Simulation summary

ordered Cd₀.₆Zn₀.₄Se [Cm] was studied in HISS, where its average volume per atom equals 26.0 Å^3/atom.

Within PET-OMat-S (machine-learned potential), Nb₈Co [I4/mmm] is found to have an average volume per atom of 17.5 Å^3/atom.